## a-HfO2 (6.7 OH/nm²), reaction [C3H3N2]H* + Hf(NMe2)4 → [C3H3N2]Hf(NMe2)3* + HNMe2 (Hf(NMe2)4 = tetrakis(dimethylamido)hafnium) at a full inhibitor layer of imidazole (bound by imidazole + OH* → C3H3N2* + H2O; 3.3 per nm²), less one molecule per cell,, cell footprint 1.19 nm², gas pressure set to 10 Pa
transition-state theory on ωB97M-V//r2SCAN+rVV10 results
remark: not checked against measurements; an unconfirmed saddle; one patch of a glass that a learned potential made; other bonds change too; with estimated vibrations
Arrhenius activation energy for reaction from the adsorbed state (250 °C): 0.15 eV
log10[k(250 °C)/s⁻¹] for the adsorbed precursor state reacting: 9.3
log10 k_r (reverse reaction, k_r in s⁻¹) at 250 °C: 5.9
log10 of the reactive sticking coefficient at 250 °C: 0.0

## bare TiN(100), reaction [C2H5S]* + Ru(EtCp)2 → EtCp* + [C2H5S]Ru(EtCp) (Ru(EtCp)2 = bis(ethylcyclopentadienyl)ruthenium) at a full inhibitor layer of diethyl disulfide (bound by Et2S2 → 2 C2H5S*; 2.8 per nm²), less one molecule per cell,, 1.78 nm² cell, gas at 10 Pa
transition-state theory on optB88-vdW//r2SCAN+rVV10 results
remark: not checked against measurements; from a constrained structure, not a true saddle; the constraint may raise the top; with estimated vibrations
log10[k(250 °C)/s⁻¹] for the adsorbed precursor state reacting: -10.5

## (2×1)-O/W(110) with 1/2 ML of O at 3-fold sites, reaction MoCl5 → MoCl4* + Cl* at a full inhibitor layer of aniline (bound by aniline → C6H6N* + ½ H2; 3.5 per nm²), less one molecule per cell,, cell footprint 1.70 nm², gas pressure set to 10 Pa
transition-state theory on optB88-vdW//r2SCAN+rVV10 results
remark: not checked against measurements; an unconfirmed saddle; its electronic state is in doubt; with estimated vibrations
log10[k(400 °C)/s⁻¹] for the adsorbed precursor state reacting: 9.2

## a-SiO2 (4.1 OH/nm²), reaction O-H* + Mn(EtCp)2 → O-Mn(EtCp)* + EtCpH (Mn(EtCp)2 = bis(ethylcyclopentadienyl)manganese), 1.45 nm² periodic slab model
optB88-vdW//r2SCAN+rVV10 results
remark: r2SCAN+rVV10 missed its lab check on barriers; one patch of a glass that a learned potential made; the gas's spin state is unsure; the slab has a lower form
apparent activation energy relative to the separated reactants: -1.06 eV